crystal; space group; system; method; remark; result
initially bare Co(0001), after adsorbing 28.5 H per nm²; -; removal of one surface atom as Co(g), 0.63 nm² cell; rev-vdW-DF2//r2SCAN+rVV10; "not checked against measurements; a lower structure may exist; an upper bound; its electronic state is in doubt"; ΔE_removal at the most favorable site found, with any ligands drawn from the surface 5.66 eV
(101) surface of α-cristobalite SiO2 with 4.9 Q³ silanols per nm²; -; "reaction O-Hf(OiPr)3* → O-HfH(OiPr)2* + Me2C=O (β-hydride elimination; following O-H* + Hf(OiPr)4 → O-Hf(OiPr)3* + iPrOH; the grafted Hf is bonded to one O and one OH of the surface), 1.63 nm² cell"; transition-state theory on RPBE//r2SCAN+rVV10; "not checked against measurements; the products lie above the transition state"; "barrier-crossing rate constant at 100 °C expressed as log10(k/s⁻¹) -9.4; barrier-crossing rate constant at 200 °C expressed as log10(k/s⁻¹) -4.6; barrier-crossing rate constant at 300 °C expressed as log10(k/s⁻¹) -1.5; barrier-crossing rate constant at 400 °C expressed as log10(k/s⁻¹) 0.7"
zinc-blende cadmium sulfide; F-43m, No. 216; Bi on the S site (BiS); HSE06; "spin-orbit coupling matters here, and is left out; not checked against measurements"; "E(3+/+) - E_VBM 0.47 eV; E_CBM - E(3+/+) 1.64 eV; E(+/0) - E_VBM 0.96 eV; E_CBM - E(+/0) 1.14 eV; E(0/-) - E_VBM 1.52 eV; E_CBM - E(0/-) 0.59 eV"
the aqueous conversion of [Co(C5H7O2)(H2O)4]²⁺ (octahedral, singlet, ligand bound by 2 carbonyl O) to [Co(C5H7O2)(H2O)4]²⁺ (octahedral, quintet, ligand bound by 2 carbonyl O); -; ligand, in any protonation state: acetylacetonate; ωB97M-V/SMD//B3LYP-D4 with no outer waters; not checked against measurements; Gibbs energy change under standard-state conditions at 25 °C -27.2 kJ/mol
F-terminated monoclinic HfO2(001) (7.6 bridging F/nm²); -; C atom (bonded to 2 C and N) of intact adsorbed aniline, coverage 0.95 per nm²; r2SCAN+rVV10; "one of several forms of this termination; the surface is metastable, as it has a lower form"; "interatomic distance between bonded C atoms 1.39 Å; internuclear distance of the carbon-nitrogen bond 1.44 Å; vertical position with respect to the top non-H surface atom prior to adsorption 1.9 Å"
Al(N(CH3)2)3Cl* → Al(N(CH3)2)2Cl* + N(CH3)2* on the Al/Ru-terminated RuAl(110) surface; -; -; harmonic transition-state theory on RPBE//rev-vdW-DF2; -; "200 °C forward rate constant, log10(k/s⁻¹) 9.2; 300 °C forward rate constant, log10(k/s⁻¹) 9.8; 400 °C forward rate constant, log10(k/s⁻¹) 10.2; lg(k_rev/s⁻¹) at 300 °C, site-normalised, unit coverages 2.6"
amorphous ternary oxide containing indium and gallium in a mole ratio of 1 to 1; -; "H atom (neighbours In at 1.82 Å (which has 4 O), In at 2.10 Å (4 O); nearest O at 2.61 and 2.71 Å) at an O vacancy holding one H (charge +1; as H on metal; the missing O was bonded to 3 In and 1 Ga; nearest metals In at 2.0 Å, In at 2.1 Å, Ga at 2.4 Å, In at 2.6 Å and In at 3.8 Å)"; HSE06 on r2SCAN geometries; "such values missed their lab check, which had only other elements; a learned potential made the glass"; "²H quadrupolar coupling constant (C_Q) 0.053 MHz; quadrupole asymmetry parameter η 0.38"
near-interfacial oxygen vacancy in the HfO2/GaN(0001) system; -; 1.5 Å into the amorphous HfO2 from interface 2, the N face, (000-1), of GaN against HfO2, at a site bonded to 3 Hf, Fermi level at the VBM of GaN, against O2 molecules; HSE06; "one site in one model; not checked against measurements"; "formation energy of the defect with charge q = +1 3.70 eV; formation energy of the defect with charge q = -1 9.80 eV; formation energy of the defect with charge q = -2 13.82 eV"